Calculated properties

| Formula | Symmetry | Theory | Result |
|---|---|---|---|
| tetragonal Sr2ScPt4Si3 | P-4m2 | r2SCAN | Sr 4d projected DOS at the Fermi level (states/eV per Sr atom) 0.34; Sc 3d projected DOS at the Fermi level (states/eV per Sc atom) 0.51; Pt 5d projected DOS at the Fermi level (states/eV per Pt atom) 0.24; Si 3p projected DOS at the Fermi level (states/eV per Si atom) 0.39 |
| triclinic Au2F5 | P-1 | HSE06 | calculated electronic band gap 1.64 eV |